First-principles data

MgO (Fm-3m), in shear on (110) along [001], other stresses relaxed by r2SCAN (remark: past the first instability in r2SCAN) => d(Mg–O) of the most stretched bond at shear strain γ = 31.5% 2.203 Å, d(Mg–O) of the most stretched bond at shear strain γ = 33.8% 2.227 Å, d(Mg–O) of the most stretched bond at shear strain γ = 35% 2.241 Å, d(Mg–O) of the most stretched bond at shear strain γ = 36.8% 2.268 Å, d(Mg–O) of the most stretched bond at shear strain γ = 38.5% 2.298 Å